At the r2SCAN level, La3Rh3Si2 (space group Pnma, No. 62) shows a computed band gap of 0.00 eV. According to r2SCAN, Ba2AgTaO5 (space group Cmcm, No. 63) has a shear modulus of 39 GPa and a Young's modulus of 105 GPa. According to r2SCAN, YMnGe (space group Pnma, No. 62) has a gain of a non-collinear order over the lowest collinear one of 0.0 meV per magnetic atom, a gain of a non-collinear order with the crystal held of 0.0 meV per magnetic atom, a gain of a non-coplanar order over the lowest flat or collinear one of 0.0 meV per magnetic atom, a gain of the lowest order found, collinear or not, over the try's own of 0.0 meV per magnetic atom, a net moment per magnetic atom with spins free to turn of 0.00 μB and a magnetisation with spins free to turn of 0.00 T. According to r2SCAN, the LiBaCuTe2 (102) surface (space group Fddd, No. 70) has a surface energy of 0.34 J/m2. At the HSE06+D3 level, a neutral S vacancy in tin monosulfide (space group Pnma, No. 62) shows a change of the net moment by a vacancy of 0.00 μB. According to r2SCAN+rVV10, CsGd2AlTa2O10 (space group P21/c) has a formation energy of -3.37 eV/atom. At the r2SCAN+rVV10 level, Al2Te5 (space group C2/c) shows a density of 4.82 g/cm³ and an energy above competing phases of 15 meV/atom. At the a search for hops corrected in HSE06 (with a learned potential, which alone relaxed some or all structures) level, Y2Pt2O7 (space group Fd-3m) (ion: Cu, by: interstitial, directions: 1) shows a migration barrier for interstitial Cu along the easiest path, by HSE06 of 2.19 eV. At the HSE06 level, Ni11Fe2O14 (space group Pmma, No. 51) (remark: the magnetic order is undecided) shows a largest atomic moment of 3.98 μB, a magnetisation of 0.00 T and a lead of parallel spins over the best other order of -121 meV per magnetic atom. According to r2SCAN+rVV10, ZnBe4Se4S (space group P21, No. 4) has a formation energy of -0.95 eV/atom. According to r2SCAN, the LaNi2As2 (100) surface (space group Pnma, No. 62) (NM calculation) has a surface energy of 1.03 J/m2. At the HSE06 level, K3AgMg4(AsO4)2(PO4)2·4H2O (space group P1) shows a computed band gap with spin-orbit coupling of 4.75 eV.